Crystal, Space group, Case, Theory, Remark, Calculated band gap [eV], experiment
AlTaO4, Pbcn, -, HSE06 hybrid DFT, -, 4.99, -
LaAl4, #139, -, r2SCAN meta-GGA, -, 0.00, -
Nb20Ge14C, #157, -, r2SCAN meta-GGA, -, 0.00, -
Ti6C5, #12, -, DFT-LDA, -, 0.00, -
MgZn3Se4, I-42m, start: r²SCAN, GW (G₀W₀@r2SCAN), -, 3.07, -
Lu6Al2C, #225, -, r2SCAN+rVV10, -, 0.00, -
V(SO4)2, #1, -, r2SCAN+U, -, 0.87, -
CaLa2Se4, #122, -, QSGW, -, 3.29, -
LiCuTe, P4/nmm, -, HSE06 hybrid DFT, -, 2.03, -
Cd4GeSe6, #9, -, DD-r2SCANH with spin-orbit coupling, -, 1.92, "band gap = 1.77 eV (single crystal, direct, photocurrent quantum yield spectra)"
Ag2GaAlS4, #82, -, r2SCAN meta-GGA, -, 2.04, -
YBi7Ti16O44, #1, -, r2SCANh, -, 3.43, -
Pr7MoNi8Bi8, #216, -, HSE06 hybrid DFT, 4f levels left out, 0.00, -
NbNiTe5, #63, -, r2SCAN+rVV10, -, 0.00, -
CaSeO3, P21/c, -, HSE06 hybrid DFT, -, 5.80, -
LiBa3Zn4ScSi4TeO20, #5, -, HSE06 hybrid DFT, -, 5.23, -
CsYW2O8, #15, -, DD-r2SCANH with spin-orbit coupling, -, 5.84, -
Li2Ag4In3, #12, -, r2SCAN meta-GGA, -, 0.00, -
Ba2Sr2As2O, #139, -, HSE06 hybrid DFT, -, 1.19, -
Li2SrI4, Cmmm, -, HSE06 hybrid DFT, -, 4.67, -
Ba4IrO6, #167, -, HSE06 hybrid DFT, -, 1.56, -
zinc-blende GaN, #216, -, HSE06 hybrid DFT, -, 2.97, "band gap = 3.3 eV (zincblende, 0 K)"
AlTa2O6, #136, -, GGA-PBEsol, -, 0.18, -
CH2, #62, -, r2SCAN+rVV10, -, 6.91, -